Calculated properties

[PBEsol+DMFT at 600 K with a fixed double counting, paramagnetic] ZrNb2Fe5 [R3m, #160], double counting: fixed, bands: pbesol, kelvin: 600: DMFT gap in the paramagnetic phase = 0.0 eV, mass enhancement m*/m from DFT+DMFT = 2.00, linear specific-heat coefficient γ (DMFT, per f.u.) = 71.7 mJ/(mol K²), largest long-lived local moment along one axis in paramagnetic DMFT = 0.93 Bohr magnetons, largest unscreened (instantaneous) local moment along one axis within DMFT = 2.05 Bohr magnetons
[r²SCAN+U] Cu2NiF8 [Pbcn]: maximum on-site magnetic moment = 1.65 Bohr magnetons, μ_0M_s = 0.00 T, energetic preference for ferromagnetism over the lowest-lying alternative ordering = -138 meV per magnetic atom
[r²SCAN+DMFT at 600 K with a fixed double counting] Nb2MnBe2Al [Cmcm], double counting: fixed, bands: r2scan, kelvin: 600: spectral weight on magnetic ions normalised to the total at the poorer edge of the DMFT energy gap, assigned 0 if there is no gap or a broad band sets it = 0.00 %
[r²SCAN+rVV10] MgZr2SnO6 [R-3, #148]: theoretical energy gap = 2.62 eV
[r²SCAN+rVV10] Ru2Ag3As5 [P-1]: net magnetization = 0.00 Bohr magnetons per atom
[r2SCAN meta-GGA] Sr2NiPd6 [R-3m, #166], (0001) facet: E_surf = 1.04 J m⁻²
[GW (G0W0 from r²SCAN)] Be3(BO3)2 [R-3c, #167]: theoretical energy gap = 7.42 eV
[DFT (PBEsol)] MoTc2B2 [C2/m, #12]: net magnetization = 0.00 Bohr magnetons per atom
[r2SCAN meta-GGA] Mn2Al5 [P6_3/mmc, #194], (11-20) facet: work function φ = 4.12 eV
[r²SCAN+rVV10] Ag2CuSbO4 [P4_122, #91]: net magnetization = 0.00 Bohr magnetons per atom
[r2SCAN meta-GGA] AuGaHfO3 [P2_1/c, #14]: theoretical E_g (direct) = 0.60 eV
[r²SCAN+rVV10] Ac2O2Se [Pnma, #62], (012) facet: E_surf = 1.05 J m⁻²